Simulation summary

## Bi2Te3, sheet, +1% biaxial strain in its plane
GGA-PBEsol results
calculated band gap: 0.85 eV